Formula & Case & Theory & Remark & Result \\
\hline
bare TiN(100) & reaction [C11H19O2]* + Ru(EtCp)2 → EtCp* + [C11H19O2]Ru(EtCp)* (Ru(EtCp)2 = bis(ethylcyclopentadienyl)ruthenium) at a full inhibitor layer of 2,2,6,6-tetramethyl-3,5-heptanedione (enol) (bound by Hthd → C11H19O2* + ½ H2; 1.7 per nm²), less one molecule per cell,, 1.78 nm² cell, gas at 10 Pa & transition-state theory on r²SCAN+rVV10 & not checked against measurements; from a constrained structure, not a true saddle; its electronic state is in doubt; with estimated vibrations & log10 of the prefactor of the reaction from the adsorbed state in s⁻¹ (250 °C) 13.1; log10 of the rate constant of the reaction from the adsorbed state in s⁻¹ (250 °C) -39.3 \\
model of the native oxide film on cobalt, wurtzite CoO(0001) with bridging OH at a surface density of 5.7 nm⁻² & reaction Ru(cymene)(chd) → Ru(cymene)* + chd (Ru(cymene)(chd) = (1,3-cyclohexadiene)(p-cymene)ruthenium), 10 Pa gas pressure, 1.40 nm² cell & transition-state theory on r²SCAN+rVV10 & this method missed its lab check on sticking probabilities; a higher saddle may lie on the way; a lower path may exist; the saddle covers only part of the step; with estimated vibrations & log10 of the prefactor of the reaction from the adsorbed state in s⁻¹ (250 °C) 13.9; log10 of the rate constant of the reaction from the adsorbed state in s⁻¹ (250 °C) -3.9 \\
clean Ru(0001) surface & reaction Ru(tmm)(CO)3 → Ru(tmm)(CO)2* + CO* (Ru(tmm)(CO)3 = tricarbonyl(trimethylenemethane)ruthenium) at a full inhibitor layer of p-toluidine (bound by toluidine → C7H8N* + ½ H2; 1.9 per nm²), 10 Pa gas pressure, 1.57 nm² cell & transition-state theory on r²SCAN+rVV10 & not checked against measurements; from a constrained structure, not a true saddle; the inhibitors move aside, over an unknown barrier; the top may be a constrained point on the way into the layer; with estimated vibrations & log10 of the prefactor of the reaction from the adsorbed state in s⁻¹ (250 °C) 12.1; log10 of the rate constant of the reaction from the adsorbed state in s⁻¹ (250 °C) -1.2 \\
bare Cu(111) & reaction Ru(tmm)(CO)3 → Ru(tmm)(CO)2* + CO* (Ru(tmm)(CO)3 = tricarbonyl(trimethylenemethane)ruthenium) at a full inhibitor layer of aniline (bound by aniline → C6H6N* + ½ H2; 5.4 per nm²), 1.48 nm² cell, gas at 10 Pa & transition-state theory on r²SCAN+rVV10 & not checked against measurements; a higher saddle may lie on the way; a surface atom is drawn up, over an unknown barrier; an unconfirmed saddle; with estimated vibrations & log10 of the prefactor of the reaction from the adsorbed state in s⁻¹ (250 °C) 12.6; log10 of the rate constant of the reaction from the adsorbed state in s⁻¹ (250 °C) -10.2; log10 of the reverse rate constant in s⁻¹ (250 °C) 10.0; log10 of the forward rate per site in s⁻¹, ignoring the reverse reaction (250 °C) -21.0 \\
clean Mo(110) surface & reaction [C5H4N]* + MoO2Cl2 → Cl* + [C5H4N]MoO2Cl* at a full inhibitor layer of pyridine (bound by pyridine → C5H4N* + ½ H2; 4.6 per nm²), 10 Pa gas pressure, 1.54 nm² cell & transition-state theory on r²SCAN+rVV10 & not checked against measurements; from a constrained structure, not a true saddle; the adsorbed precursor is ionized, so this holds only at about one per cell; with estimated vibrations & log10 of the prefactor of the reaction from the adsorbed state in s⁻¹ (400 °C) 11.5; log10 of the rate constant of the reaction from the adsorbed state in s⁻¹ (400 °C) 1.4 \\
a-HfO2 slab with 6.7 surface OH per nm² & reaction GeCl4 → GeCl3* + Cl*, 10 Pa gas pressure, 1.19 nm² cell & transition-state theory on r²SCAN+rVV10 & this method missed its lab check on sticking probabilities; a higher saddle may lie on the way; a lower path may exist; one patch of a glass that a learned potential made; with estimated vibrations & log10 of the prefactor of the reaction from the adsorbed state in s⁻¹ (250 °C) 12.9; log10 of the rate constant of the reaction from the adsorbed state in s⁻¹ (250 °C) 7.4 \\
amorphous SiO2 with 4.1 OH per nm² & reaction O-[C5H10F3Si]* + MoCl5 → O-MoCl4* + [C5H10F3Si]Cl at a full inhibitor layer of (dimethylamino)dimethyl(3,3,3-trifluoropropyl)silane (bound by SiMe2(C2H4CF3)(NMe2) + H* → SiC5H10F3* + C2H7N; 2.1 per nm²), less one molecule per cell,, 1.45 nm² cell, gas at 10 Pa & transition-state theory on r²SCAN+rVV10 & not checked against measurements; one patch of a glass that a learned potential made; the slab has a lower form; with estimated vibrations & log10 of the prefactor of the reaction from the adsorbed state in s⁻¹ (400 °C) 13.2; log10 of the rate constant of the reaction from the adsorbed state in s⁻¹ (400 °C) -4.5 \\
a-MoO3 with 4.1 OH/nm² (Mo native oxide model) & reaction [C5H4N]H* + Ru(EtCp)2 → [C5H4N]Ru(EtCp)* + EtCpH (Ru(EtCp)2 = bis(ethylcyclopentadienyl)ruthenium) at a full inhibitor layer of pyridine (bound by pyridine → C5H4N* + H*; 2.0 per nm²), less one molecule per cell,, 10 Pa gas pressure, 1.46 nm² cell & transition-state theory on r²SCAN+rVV10 & not checked against measurements; a structure isn't fully relaxed; from a constrained structure, not a true saddle; one patch of a glass that a learned potential made; with estimated vibrations & log10 of the prefactor of the reaction from the adsorbed state in s⁻¹ (250 °C) 13.2; log10 of the rate constant of the reaction from the adsorbed state in s⁻¹ (250 °C) -16.6 \\